{"formula": "gaseous IrI(CO)2", "case": "name: dicarbonyliodoiridium", "xc": "r2SCAN-D4//ωB97X-D3(BJ)", "remark": "not checked against measurements; probably a little low, as the bonds to iodine come out too short", "vertical EA [eV]": 1.80, "first VDE of the corresponding monoanion [eV]": 2.66}
{"formula": "gaseous AlBr", "case": "name: aluminium monobromide", "xc": "ωB97M-V//ωB97X-D3(BJ)", "remark": "not checked against measurements", "vertical EA [eV]": 0.02, "adiabatic electron affinity E_ea [eV]": 0.14, "first VDE of the corresponding monoanion [eV]": 0.22}
{"formula": "gaseous AlF2Cl", "case": "name: chlorodifluoroaluminium", "xc": "ωB97M-V//ωB97X-D3(BJ)", "remark": "not checked against measurements", "vertical EA [eV]": 0.10, "adiabatic electron affinity E_ea [eV]": 0.98, "first VDE of the corresponding monoanion [eV]": 2.20}
{"formula": "gaseous Ni(C2H4)", "case": "name: (ethylene)nickel", "xc": "CCSD(T)//ωB97X-D3(BJ)", "remark": "not checked against measurements", "vertical EA [eV]": 0.28}
{"formula": "gaseous GeHI2", "case": "name: diiodogermyl radical", "xc": "CCSD(T)//ωB97X-D3(BJ)", "remark": "not checked against measurements; probably a little low, as the bonds to iodine come out too short", "vertical EA [eV]": 2.39, "first VDE of the corresponding monoanion [eV]": 3.63}
{"formula": "gaseous RuI(CO)2", "case": "name: dicarbonyliodoruthenium", "xc": "ωB97M-V//ωB97X-D3(BJ)", "remark": "not checked against measurements; probably a little low, as the bonds to iodine come out too short", "vertical EA [eV]": 2.42, "first VDE of the corresponding monoanion [eV]": 2.84}
{"formula": "gaseous ReI", "case": "name: rhenium monoiodide", "xc": "CCSD(T)//ωB97X-D3(BJ)", "remark": "not checked against measurements; a ground state's spin is unsure; probably a little low, as the bonds to iodine come out too short", "vertical EA [eV]": 1.89}
{"formula": "gaseous La(iPrCp)2", "case": "name: bis(isopropylcyclopentadienyl)lanthanum", "xc": "B2GP-PLYP-D3(BJ)//ωB97X-D3(BJ)", "remark": "not checked against measurements; not a one-electron transition, so may not be a spectrum's first strong band", "vertical EA [eV]": 0.30}
{"formula": "gaseous SnMe2I", "case": "name: iododimethyltin", "xc": "ωB97M-V//ωB97X-D3(BJ)", "remark": "not checked against measurements; probably a little low, as the bonds to iodine come out too short", "vertical EA [eV]": 1.69, "first VDE of the corresponding monoanion [eV]": 2.84}
{"formula": "gaseous NI2", "case": "name: nitrogen diiodide", "xc": "ωB97M-V//ωB97X-D3(BJ)", "remark": "not checked against measurements", "vertical EA [eV]": 2.09, "EA_ad (anion is a loosely bound fragment complex) [eV]": 2.40, "anion vertical detachment energy (anion consists of loosely bound fragments) [eV]": 3.60}
{"formula": "gaseous TaCl4I", "case": "name: tetrachloroiodotantalum", "xc": "CCSD(T)//ωB97X-D3(BJ)", "remark": "not checked against measurements; probably a little low, as the bonds to iodine come out too short", "vertical EA [eV]": 2.39, "first VDE of the corresponding monoanion [eV]": 2.91}
{"formula": "gaseous WI6", "case": "name: tungsten hexaiodide", "xc": "PBE0-D3(BJ)//ωB97X-D3(BJ)", "remark": "not checked against measurements; the neutral has a lower form; probably a little low, as the bonds to iodine come out too short", "vertical EA [eV]": 3.94}
{"formula": "gaseous InI", "case": "name: indium monoiodide", "xc": "B2GP-PLYP-D3(BJ)//ωB97X-D3(BJ)", "remark": "not checked against measurements; probably a little low, as the bonds to iodine come out too short", "vertical EA [eV]": 0.45, "first VDE of the corresponding monoanion [eV]": 0.62}
{"formula": "gaseous Ru(OMe)", "case": "name: methoxoruthenium", "xc": "CCSD(T)//ωB97X-D3(BJ)", "remark": "not checked against measurements; not a one-electron transition, so may not be a spectrum's first strong band", "vertical EA [eV]": 1.02}
{"formula": "gaseous SbI2", "case": "name: antimony diiodide", "xc": "PBE0-D3(BJ)//ωB97X-D3(BJ)", "remark": "not checked against measurements; probably a little low, as the bonds to iodine come out too short", "vertical EA [eV]": 1.83}
{"formula": "gaseous CoCp2", "case": "name: bis(cyclopentadienyl)cobalt", "xc": "r2SCAN-D4//ωB97X-D3(BJ)", "remark": "not checked against measurements; a ground state's spin is unsure", "vertical EA [eV]": 0.23, "adiabatic electron affinity E_ea [eV]": 0.53}
{"formula": "gaseous SnCl2I", "case": "name: dichloroiodotin", "xc": "ωB97M-V//ωB97X-D3(BJ)", "remark": "not checked against measurements; probably a little low, as the bonds to iodine come out too short", "vertical EA [eV]": 3.25, "first VDE of the corresponding monoanion [eV]": 4.33}
{"formula": "gaseous OsOCl", "case": "name: chlorooxoosmium", "xc": "B2GP-PLYP-D3(BJ)//ωB97X-D3(BJ)", "remark": "not checked against measurements; spin-contaminated", "vertical EA [eV]": 1.89}
{"formula": "gaseous LaI2", "case": "name: lanthanum diiodide", "xc": "r2SCAN-D4//ωB97X-D3(BJ)", "remark": "not checked against measurements; probably a little low, as the bonds to iodine come out too short", "vertical EA [eV]": 1.22, "first VDE of the corresponding monoanion [eV]": 1.55}
{"formula": "gaseous RhO2", "case": "name: rhodium dioxide", "xc": "B2GP-PLYP-D3(BJ)//ωB97X-D3(BJ)", "remark": "not checked against measurements", "vertical EA [eV]": 2.30, "adiabatic electron affinity E_ea [eV]": 2.45}
{"formula": "gaseous Ru(Me-amd)(CO)", "case": "name: carbonyl(N,N'-dimethylacetamidinato)ruthenium", "xc": "ωB97M-V//ωB97X-D3(BJ)", "remark": "not checked against measurements; spin-contaminated", "vertical EA [eV]": 0.59}
{"formula": "gaseous RhBr", "case": "name: rhodium monobromide", "xc": "ωB97M-V//ωB97X-D3(BJ)", "remark": "not checked against measurements", "vertical EA [eV]": 1.52, "adiabatic electron affinity E_ea [eV]": 1.59, "first VDE of the corresponding monoanion [eV]": 1.59}
{"formula": "gaseous CFClBrI", "case": "name: bromochlorofluoroiodomethane", "xc": "r2SCAN-D4//ωB97X-D3(BJ)", "remark": "not checked against measurements", "vertical EA [eV]": 0.84, "adiabatic electron affinity E_ea [eV]": 1.93, "first VDE of the corresponding monoanion [eV]": 2.75}
{"formula": "gaseous BiF5", "case": "name: bismuth pentafluoride", "xc": "ωB97M-V//ωB97X-D3(BJ)", "remark": "not checked against measurements; unsure, as CCSD(T) disagrees", "vertical EA [eV]": 3.79, "adiabatic electron affinity E_ea [eV]": 4.72, "first VDE of the corresponding monoanion [eV]": 5.49}